Compound & Symmetry & Case & Method & Remark & Result \\
\hline
MnNbNi₂ & I4/mmm & - & DFT (PBEsol) & - & net moment 0.55 μB/atom \\
Co₂FeMn₈Pt & Pm & - & DFT (PBEsol) & doubtful & volume 11.0 Å³/atom \\
CsGdSSe & P2/c & 2 + 2 superlattice & DFT (PBEsol) & - & bulk modulus 40 GPa \\
ordered TaAs₀.₅P₀.₅ & Pmm2 & 2 + 2 superlattice & RPA@r²SCAN & - & energy of formation -0.82 eV/atom \\
BaLu₂O₂ & I4/mmm & - & DFT (PBEsol) & - & volume 26.2 Å³/atom \\
FeK₂O₆Ru & R3̄m & 2 + 2 superlattice & r2SCAN meta-GGA & - & density 4.731 g/cm³; mean distance to the nearest neighbour 2.048 Å; lattice constant a 5.461 Å; lattice constant c 26.99 Å; mean distance from Ru to its 6 nearest neighbours 1.908 Å; mean distance from Fe to its 6 nearest neighbours 1.970 Å \\
BrLuO & - & two-dimensional crystal & vdW-DF-C09 & - & ionization energy 7.05 eV \\
In3Ga3P4As2 & C222 & 1 + 1 superlattice & MACE-MPA-0 (machine-learned potential) & - & volume 24.7 Å³/atom \\
Fe₃Hf₄Ir & P4/mmm & - & DFT-LDA & - & elastic constant C13 175.7 GPa; elastic constant C33 282.5 GPa; elastic constant C44 64.14 GPa; highest zone-centre vibration of the computed cell 227.7 cm⁻¹; largest spin moment on one atom 0.418 μB; magnetocrystalline anisotropy (positive for an easy axis) 0.001 meV/atom \\
AgLiP₂ & Cc & - & r2SCAN meta-GGA & doubtful: the gap is so narrow that the bands may be inverted & hole mass (harmonic mean over directions) 0.409 m_e \\
OSn₂Sr₆ & P3̄m1 & - & MACE-MPA-0 (machine-learned potential) & - & volume 31.7 Å³/atom \\
AlPdY₂ & Amm2 & - & r²SCAN+rVV10 & - & density of states within about 0.4 eV of the Fermi level 0.860 states/eV per atom \\
AsIrLaRuSi & P4mm & 1 + 1 superlattice & optB88-vdW & - & density of states within about 0.4 eV of the Fermi level 0.478 states/eV per atom \\
Al₂FeRu & P4/mmm & - & SevenNet-l3i5 (machine-learned potential) & - & volume 13.0 Å³/atom \\
Br₂ILa & P2₁/m & - & HSE06 hybrid DFT & - & calculated band gap 3.84 eV \\
InScSeTe & Pc & 2 + 2 superlattice & HSE06 hybrid DFT & doubtful: it includes the strain energy of another functional's geometry & energy of formation -1.16 eV/atom \\